Computed values

Compound & Space group & Case & Functional & Remark & Result & experiment \\
\hline
tetragonal Li$_{2}$VF$_{6}$ & P4$_{2}$/mnm & neutral Li$_{i}$ defect, 36-atom host supercell, chemical potentials taken from the elemental phases & r2SCAN+rVV10 & doubtful: it includes the strain energy of another functional's geometry & energy of formation -3.18 eV & - \\
In3Ga2Te5 & C2/m & (100) surface, 10.9 Å film & PBEsol & doubtful & density of states N(E) averaged over approximately E$_{F}$ ± 0.2 eV 0.235 states/eV per atom & - \\
Heusler ZrCo$_{2}$Al & - & Pb$_{Al}$ defect, site fraction 1/8 & r²SCAN & - & substitution energy E$_{sub}$ 1.70 eV & - \\
Cs2NiAs2 & C2/c & P substituting for As, 1 in 12 & HSE12s & doubtful: the step to a band edge, which was taken from another method's bands, may not hold here & calculated largest gap near E$_{F}$ 1.890 eV; calculated electronic gap between occupied and empty levels 1.890 eV & - \\
CaMg5La2 & I4/mmm & (100) surface, 12.4 Å film & HSE12 & doubtful: it includes the strain energy of another functional's geometry & E$_{surf}$ 0.73 J/m^2 & - \\
trigonal HfTaSSe$_{3}$ & P3m1 & neutral V$_{Hf}$ defect, 24-atom host supercell & HSE06+D3(BJ) & - & density of states N(E) averaged over approximately E$_{F}$ ± 0.4 eV 0.488 states/eV per atom & - \\
Sr5Mg & P-62m & - & TM & doubtful: it includes the strain energy of another functional's geometry & E$_{form}$ 0.05 eV/atom & - \\
trigonal Sc$_{2}$Au$_{3}$In & P-3m1 & neutral In$_{Sc}$ defect (next to 8 Au, 3 In and 3 Sc), 36-atom host supercell & PBEsol & - & density of states N(E) averaged over approximately E$_{F}$ ± 0.4 eV 0.474 states/eV per atom & - \\
Cd4HgSeTe4 & Cm & (010) surface, 4.5 Å film & PBEsol & - & ionization potential 5.34 eV & - \\
monoclinic Cu$_{2}$ZnIn$_{2}$Se$_{5}$ & Cm & - & PBEsol & - & average volume per atom 23.7 A^3/atom & - \\
hexagonal YbCuSb & P6$_{3}$mc & (11-20) surface, 4.5-Å-thick slab & SevenNet-l3i5 (machine-learned potential) & - & E$_{surf}$ 0.66 J/m^2 & - \\
tetragonal GdFeSi & P4/nmm & - & PBEsol & - & lattice parameter along the a axis 3.996 Å; lattice parameter c 6.538 Å; crystallographic density D$_{x}$ 7.671 g/cm3; mean nearest-neighbour distance 2.494 Å; average bond length from Fe to its 4 closest atoms 2.304 Å & a = 4.001, c = 6.798 Å (PbFCl type) \\